compound	space group	case	method	film's refractive index n at 193 nm	film's extinction coefficient k at 193 nm
orthorhombic Ba2Ge4Ir4Mg	Cmcm	gap: HSE06, wavelength: 193, period: 100, width: 30, height: 150	r2SCAN+rVV10, with independent particles	1.84	1.78